Simulation summary

Compound & System & Theory & Mercury–amine nitrogen bond length [Å] & Hg–O(carboxyl) distance [Å] & Hg–O distance to the hydroxido ligand [Å] & r(Hg–O_water) [Å] \\
\hline
aqueous [Hg(C2H4NO2)(OH)(H2O)] & distorted seesaw, singlet, ligand bound by 1 amine N and 1 carboxyl O; ligand, in any protonation state: glycinate & B3LYP-D4/C-PCM with no outer waters & 2.129 & 2.595 & 2.020 & 2.759 \\